First-principles data

Task: estimate the HSE06 result for cubic Sc2IrCu [Fm-3m, #225] (+1.6% biaxial strain parallel to (110)).
Answer: theoretical band gap 0.00 eV

Task: estimate the r2SCAN result for orthorhombic PbCd2Se3 [Imm2, #44].
Answer: density 5.759 g/cm³, mean distance to the nearest neighbour 2.698 Å, lattice constant a 4.398 Å, lattice constant b 13.84 Å, lattice constant c 6.337 Å and mean distance from Se to its 3 nearest neighbours 2.691 Å